Compound  Case  Functional  Remark  Result
the reaction Ni(iPr-dad)2* → Ni(iPr-dad)* + iPr-dad* on Ni/Si-terminated NiSi(111) precovered with 2.6 Si per nm²  1.54 nm² cell, iPr-dad: 1,4-diisopropyl-1,4-diazabutadiene  rev-vdW-DF2  the saddle has no imaginary mode on a rigid slab; the surface itself rearranges; DFT didn't follow the whole path  r(Ni···C) of the scissile bond in the transition structure 2.17 Å; net Bader charge of the adsorbate at the transition state -0.99 e; ZPVE correction to the forward barrier height -0.04 eV
reaction Ni(CH2CHCH2)(Cp)* + H* → Ni(CH2CHCH2)* + CpH* on Ni-terminated δ-Ni2Si(100) (axes b < a < c) precovered with 7.6 H per nm²  1.05 nm² of surface per periodic cell  rev-vdW-DF2  the layer rearranges into a higher form than its reference, and a lower one may exist; the barrier may be too low, as DFT didn't follow the whole path; DFT didn't follow the whole path  r(Ni···C) of the scissile bond in the transition structure 2.07 Å; C···H distance in the TS geometry (bond making) 1.46 Å; ν‡ (magnitude of the imaginary frequency, fixed slab) 690 1/cm; net Bader charge of the adsorbate at the transition state -0.48 e; ZPVE correction to the forward barrier height -0.04 eV